Calculated properties

r2SCAN+rVV10 gives ZrO₂ in the polar orthorhombic Pca2_1 phase (clamped to the polar phase's (101) plane at -3% biaxial strain, in its own lowest orientation) a V/N_cation of 32.78 Å^3 and a mean of the two in-plane normal stresses (positive in tension) of -12.7 GPa. LC-ωPBE-D3(BJ)/SMD//B3LYP-D4 gives NH₂O⁻-mediated scission of the Si–As bond in SiH₂(OH)–AsH₂ in water (Si:As cluster model) (3 further explicit waters, etchant at 1 mol/L, associative path) (remark: this method missed its lab check; in ωB97M-V/SMD it lies below a neighboring minimum, so is no barrier from that side) a relative free energy of TS2 at 25 °C (Si-As cleavage, separated reactants taken as zero) of -2.5 kJ/mol. PBEsol (partly with r2SCAN force constants) + T-matrix and Boltzmann transport gives the tantalum interstitial in zinc-blende BP [F4̄3m] (charge +1, no free-carrier scattering) (remark: the same calculation in r2SCAN missed its lab check on dopants that give free carriers; from a small supercell, whose images affect the defect strongly) a lattice thermal conductivity (LTC) with 1 × 10^17 defects/cm^3 at room temperature of 483 W/(m K), a lattice thermal conductivity at room temperature for a defect concentration of 1 × 10¹⁸ cm⁻³ of 412 W/(m K), a κ_ph (T = 300 K, n_def = 1 × 10¹⁹ cm⁻³) of 232 W/(m K) and a lattice thermal conductivity κ_L (300 K, 1e20 defects/cm³) of 74.8 W/(m K). ωB97X-D3(BJ) gives gaseous B(CH3)2(NH2) a total dipole moment of 1.16 D. r2SCAN on HSE06 geometries gives Au on Mg's site in MgO [Fm-3m] (charge +1, spin 1, about Oh symmetry, nucleus: Mg with 6 O at 2.06 to 2.10 Å, 4.26 Å from the atom with the most spin, mean of 6 alike) (remark: the isotropic part lacks core polarization) a ²⁵Mg Fermi contact term a_iso of -1.60 MHz and a ²⁵Mg axial hyperfine parameter b (A∥ = a + 2b) of -0.31 MHz. PBEsol on HSE06 geometries gives a chromium atom occupying an indium lattice site in bixbyite In₂O₃ [Ia3̄] (charge +2, spin 1/2, on the In site with 6 O at a mean 2.19 Å, about C2 symmetry, nucleus: Cr with 6 O at 1.73 to 2.24 Å, part of the defect and with the most spin) (remark: not checked against measurements) a ⁵³Cr quadrupolar coupling constant C_Q of -10.0 MHz. r²SCAN predicts that wz-Al₀.₇₅Sc₀.₂₅N:Zn,Ti with 8.33% Zn and 8.33% Ti as percentages of all cation sites (stress-free, one quasi-random Al28Sc12Ti4Zn4N48 cell, uniform polarization reversal through the layered hexagonal structure) (remark: the same calculation in r2SCAN+rVV10 missed its lab check; real films switch at far lower fields) has a forward intrinsic coercive field (maximum-slope estimate from the switching path) of 13.1 MV/cm and an intrinsic coercive field from the maximum slope of the switching path, backward of 12.2 MV/cm. r2SCAN ΔSCF on r2SCAN+rVV10 geometries predicts that a C atom (in CH2; bonded to 2 H, and to C and Si of the surface) of reacted CH2 (turned into C2H5 (with CH3 from the slab, on Si)) on silylated SiO₂ (α-cristobalite, (101) face) with 2.4 –OSi(CH₃)₃ and 2.4 residual OH per nm² (coverage 0.61 per nm²) (remark: not checked against measurements; one of several forms of this termination; other products may be lower) has a C 1s core-level shift with respect to C bound to 4 H atoms in gaseous CH₄ of -2.03 eV, an initial-state contribution to the C 1s core-level shift relative to C bonded to 4 H in gas-phase CH₄ of -0.17 eV and a final-state contribution to the C 1s core-level shift relative to C bonded to 4 H in gas-phase CH₄ of -1.86 eV. HSE06 predicts that V_O with extra N near the Al₂O₃-on-4H-SiC(0001) interface (0.8 Å into the amorphous Al2O3 from interface 1, the Si face, (0001), of 4H-SiC against Al2O3) (remark: one site in one model) has a total spin magnetization in charge state -1 of 0.00 Bohr magnetons, a shortest bond distance from the N atom, to a neighbouring Si, charge state -1 of 1.673 Å and a partial charge of the nitrogen atom from intrinsic atomic orbitals, charge state -1 of -1.13 e. HSE06-D3//r2SCAN+rVV10 gives an atomic N adsorbate on Ge(111) capped with one H per top Ge atom (coverage 0.80 per nm², reacted: NH (with H from the surface, on Ge)) (remark: not checked against measurements; other products may be lower) an energy change on reactive adsorption of the gas-phase molecule (negative if exothermic) of -3.42 eV. optB88-vdW//rev-vdW-DF2 gives CH₃OH on N(CH₃)₂/Mo(110) at a precoverage of 4.5 N(CH₃)₂/nm² (1.12 nm² cell) (remark: the same calculation in rev-vdW-DF2 missed its lab check on clean surfaces) an adsorption energy (negative values indicate binding) of -0.38 eV. r2SCAN+rVV10 predicts that the reaction OH* + MeOH → OMe* + H2O (surface group's replacement) on hydroxylated bixbyite Y₂O₃(111) at a bridging-OH density of 3.1 nm⁻² (1.94 nm² cell) (remark: not checked against measurements; the product isn't quite the equation's) has a forward barrier from the adsorbed state of 0.38 eV, an E_TS relative to the separated reactants of -0.77 eV, a reverse activation energy relative to the adsorbed products of 0.33 eV and a largest energy rise from any state to any later state along the reaction coordinate, including product desorption of 1.13 eV.